CsAuH3 (100) surface (#139), d_slab = 6.2 Å | HSE06 | ionization potential 5.96 eV
BaSr2Zn (#99), neutral Ba antisite on the Sr site (12-fold site), 32-atom simulation cell | r2SCAN+SOC | density of states within about 0.4 eV of the Fermi level 1.013 states/eV per atom
CoCrO4 (#15), Nb substituting for Cr, 1-in-6 replacement | B1WC | theoretical widest gap near the Fermi level 0.863 eV | theoretical gap between filled and empty levels 0.827 eV | net spin moment of the cell 19 μB | largest spin moment on one atom 2.847 μB
Hf2Zr2Ir2CoNi (P-4m2) | r2SCAN+rVV10 | net moment 0.24 μB per atom